Calculated properties

formula & case & functional & remark & isotropic ²⁹Si hyperfine coupling a [MHz] & axial ²⁹Si hyperfine coupling b (A∥ = a + 2b) [MHz] \\
\hline
diamond cubic Si & Au$_{\mathrm{Si}}$-C$_{\mathrm{i}}$ pair, charge -2, spin 1/2, about Cs symmetry, nucleus: Si with 1 C at 1.82 Å, 3 Si at 2.34 to 2.49 Å and 1 Au at 2.52 Å, 1.82 Å from the atom with the most spin & HSE & the isotropic part lacks core polarization & 29.5 & -0.82 \\